Calculated properties

Within DFT-PBEsol, a neutral Y-site vacancy (V_Y) in L12 YIn3 (32-atom supercell) (remark: doubtful) is found to have a density of states within about 0.4 eV of the Fermi level of 0.459 states/eV per atom.

B1 YAs was studied in DFT-PBEsol, where its density of states within about 0.4 eV of the Fermi level equals 0.120 states/eV per atom.

Within DFT (LDA), Zr8N5 (P-4m2) is found to have a density of states within about 0.4 eV of the Fermi level of 0.497 states/eV per atom.

A neutral Zr-site vacancy (V_Zr) (next to 2 C and 4 N) in Zr2CN (P4/mmm) (32-atom supercell) was studied in DFT-PBE, where its density of states within about 0.4 eV of the Fermi level equals 0.206 states/eV per atom.

Within DFT-PBE, a Sn substitutional on Al (Sn_Al) (site 1 of 2) in NbNiAl2 (I-4m2) (1/18 substitution) is found to have a density of states within about 0.4 eV of the Fermi level of 0.837 states/eV per atom.

Li2LuIn (Fm-3m) was studied in DFT-PBEsol, where its density of states within about 0.4 eV of the Fermi level equals 0.248 states/eV per atom.

A neutral Hf-on-Rh antisite defect (Hf_Rh) in L12 HfRh3 (32-atom supercell) was studied in DFT-PBEsol, where its density of states within about 0.4 eV of the Fermi level equals 0.832 states/eV per atom.

Pd3Li3Al2 (Pmm2) was studied in DFT-r2SCAN, where its density of states within about 0.4 eV of the Fermi level equals 0.378 states/eV per atom.

Nb2W3Mo2 (R3m) was studied in DFT-r2SCAN, where its density of states within about 0.4 eV of the Fermi level equals 0.434 states/eV per atom.

FeCoNi4B6 (Cm) was studied in DFT-PBE, where its density of states within about 0.4 eV of the Fermi level equals 0.401 states/eV per atom, its spin polarisation near the Fermi level equals -4.63 %, its largest spin moment on one atom equals 0.698 μB and its energy of mixing from CoNi2B3 and FeNi2B3 in the C2/m structure equals -2.208 meV/atom.

Within DFT-PBEsol, Si substituting for As in Rb3As (P63/mmc) (1 in 6) (remark: doubtful) is found to have a density of states within about 0.4 eV of the Fermi level of 0.322 states/eV per atom.

Within DFT-PBEsol, SrHfPt2Bi2 (R3m) is found to have a density of states within about 0.4 eV of the Fermi level of 0.227 states/eV per atom.

Within DFT-PBEsol, LaCuSbO (P4/nmm) is found to have a density of states within about 0.4 eV of the Fermi level of 0.331 states/eV per atom.

Within DFT (LDA), rhombohedral Sb (remark: doubtful: the k-mesh, or the interpolation on it, may be too coarse) is found to have a density of states within about 0.4 eV of the Fermi level of 0.186 states/eV per atom.

A Pd substitutional on Ag (Pd_Ag) (next to 12 Ag) in Ag3Cu2In (P-6m2) (1/12 substitution) was studied in DFT-PBEsol, where its density of states within about 0.4 eV of the Fermi level equals 0.280 states/eV per atom.

Within DFT (LDA), a neutral interstitial H atom (H_i) in hcp Cu (P63/mmc) (36-atom supercell) is found to have a density of states within about 0.4 eV of the Fermi level of 0.306 states/eV per atom.